First-principles data

Compound & Case & Method & Remark & ¹⁷O NMR quadrupolar coupling parameter C_Q [MHz] \\
\hline
low-density a-InGaZnO$_4$ model with ρ = 5.24 g·cm⁻³ & O atom (bonded to 2 In and 1 Ga at 1.82 to 2.14 Å), sample 7, generated by quenching, no defect introduced & r2SCAN with semicore states & such values missed their lab check; a learned potential made the glass & 5.87 \\